- TiAgAl6 intermetallic (space group P4/mmm, No. 123): rMS-RPBEl D(E) averaged from about 0.2 eV below to about 0.2 eV above EF 0.586 states/eV per atom
- TaMo2 (space group Cmmm): mBEEF D(E) averaged from about 0.2 eV below to about 0.2 eV above EF 0.488 states/eV per atom
- BaAg2AlSn intermetallic (space group Imm2, No. 44): DFT-PBEsol D(E) averaged from about 0.2 eV below to about 0.2 eV above EF 0.502 states/eV per atom, Voigt–Reuss–Hill shear modulus 19.63 GPa, Young's modulus (Voigt–Reuss–Hill average) 52.82 GPa, ħω_p (directional average) 4.340 eV, direction-averaged ρλ 20.05 10⁻¹⁶ Ω m², Poisson's ratio from the Hill-averaged bulk and shear moduli 0.345
- Ti2AlN (space group R3m): BEEF-vdW D(E) averaged from about 0.2 eV below to about 0.2 eV above EF 0.482 states/eV per atom, mean Fermi speed 3.434 10⁵ m/s, ħω_p (directional average) 3.650 eV, ab-plane unscreened plasma frequency 4.033 eV, bare c-axis plasma frequency ωp,c 2.727 eV, direction-averaged ρλ 14.57 10⁻¹⁶ Ω m²
- calcium gallium phosphide CaGaP (space group P4/nmm, No. 129): PBEsol+D3(BJ) D(E) averaged from about 0.2 eV below to about 0.2 eV above EF 0.258 states/eV per atom
- NiSb2 (space group Pnnm): HSE03 D(E) averaged from about 0.2 eV below to about 0.2 eV above EF 0.368 states/eV per atom
- VS2 (space group R3m), -2.4% uniaxial strain along [1-100]: DFT (LDA) D(E) averaged from about 0.2 eV below to about 0.2 eV above EF 0.990 states/eV per atom, mean Fermi speed 2.007 10⁵ m/s, maximum spin magnetic moment on a single atom 0.000 μ_B
- V2Ni (space group Fmmm), +1% biaxial strain in the (010) plane: DFT-r2SCAN D(E) averaged from about 0.2 eV below to about 0.2 eV above EF 0.984 states/eV per atom, mean Fermi speed 3.417 10⁵ m/s, E(ε) − E(0) 2.107 meV atom⁻¹, average in-plane stress (tensile positive) 2.547 GPa
- TiPtCu4 intermetallic (space group F-43m, No. 216), applied [110]–[001] shear of +4.5%: DFT-HSE06 D(E) averaged from about 0.2 eV below to about 0.2 eV above EF 0.189 states/eV per atom, E(ε) − E(0) 3.926 meV atom⁻¹, shear stress τ 2.530 GPa
- titanium cobalt germanide TiCoGe (space group P-62m, No. 189), -1.2% uniaxial strain parallel to [11-20]: DFT-r2SCAN D(E) averaged from about 0.2 eV below to about 0.2 eV above EF 0.594 states/eV per atom, near-EF spin polarization 13.91 %, maximum spin magnetic moment on a single atom 0.671 μ_B, E(ε) − E(0) 1.192 meV atom⁻¹, longitudinal stress in uniaxial tension (+) or compression (−) -2.414 GPa
- Nb2PdNiZn2In2 (space group P-4m2, No. 115): DFT (LDA) D(E) averaged from about 0.2 eV below to about 0.2 eV above EF 0.851 states/eV per atom
- In3Ga2N4As (space group R3m, No. 160), uniaxial strain ∥ [0001]: +2.25%, transverse dimensions constant: MS-B86bl D(E) averaged from about 0.2 eV below to about 0.2 eV above EF 0.037 states/eV per atom